Simulation summary

Ru substituting for Si at the coincidence interface of C54 TiSi2(001) with bcc Ta(110), substituting for Si 1.5 Å from the interface plane, one solute atom per 1.18 nm², matched at 6:15 surface cells, rotated by 10.7°, Ta strained by 1.6% and 0.2%, with a the shortest axis and c the longest
functional: r²SCAN
remark: not checked against measurements; an idealized interface, with no sites tried inside the Ta
segregation energy relative to a substitutional site in bulk TiSi₂ (negative = favorable segregation): -1.57 eV

substitutional P_Si at the coincidence-site interface of C54-structure TiSi₂(001) with WC-structured TaN(0001) terminated by Ta, substituting for Si 3.3 Å from the interface plane, one solute atom per 1.38 nm², matched at 7:19 surface cells, rotated by 4.2°, TaN strained by -1.2% and -1.8%, with a the shortest axis and c the longest
functional: r²SCAN
remark: not checked against measurements; an idealized interface, with no sites tried inside the TaN; the host has moments that may be an artifact
segregation energy relative to a substitutional site in bulk TiSi₂ (negative = favorable segregation): -0.18 eV

Co_Si at the coincidence-site interface between C54 TiSi₂(001) and TiN(111) terminated by Ti, substituting on the most compressed Si site, one solute atom per 1.38 nm², matched at 7:19 surface cells, rotated by 4.2°, TiN strained by -3.1% and -3.6%, with a the shortest axis and c the longest
functional: r²SCAN
remark: not checked against measurements; an idealized interface, with no sites tried inside the TiN; may depend strongly on the coverage; the host has moments that may be an artifact; the interface was relaxed in a higher electronic state
segregation energy relative to a substitutional site in bulk TiSi₂ (negative = favorable segregation): -0.31 eV

Mo-for-Si substitution at the (131) twin interface in TiSi₂ with the C54 structure, substituting on the most compressed Si site, one solute atom per 0.73 nm², with a the shortest axis and c the longest
functional: r²SCAN
remark: not checked against measurements
segregation energy relative to a substitutional site in bulk TiSi₂ (negative = favorable segregation): -0.53 eV

W substituting for Ti at the coincidence interface of C54 TiSi₂(001) with Si-terminated 3C-SiC(111), substituting on the most open Ti site, one solute atom per 0.59 nm², matched at 3:7 surface cells, rotated by 10.7°, SiC strained by 1.6% and 1%, with a the shortest axis and c the longest
functional: r²SCAN
remark: not checked against measurements; an idealized interface, with no sites tried inside the SiC
segregation energy relative to a substitutional site in bulk TiSi₂ (negative = favorable segregation): 0.52 eV

W substituting for Si at the coherent interface of C54 TiSi2(001) with O-terminated α-quartz SiO2(0001), one solute atom per 0.59 nm², matched at 1:1 surface cells, rotated by 0.1°, SiO2 strained by -2.9% and -3.4%, with a the shortest axis and c the longest
functional: PBEsol
remark: not checked against measurements; an idealized interface, with no sites tried inside the SiO2
lowest segregation energy, referenced to a substitutional site in bulk TiSi₂ (negative values favour segregation): -1.18 eV

substitutional W_Ti at the coincidence-site interface of C54-structure TiSi₂(001) with the (0001) surface of Ru, substituting on the most open Ti site, one solute atom per 0.79 nm², matched at 1:3 surface cells, rotated by 29.9°, Ru strained by 2% and 1.4%, with a the shortest axis and c the longest
functional: r²SCAN
remark: not checked against measurements; an idealized interface, with no sites tried inside the Ru
segregation energy relative to a substitutional site in bulk TiSi₂ (negative = favorable segregation): 0.10 eV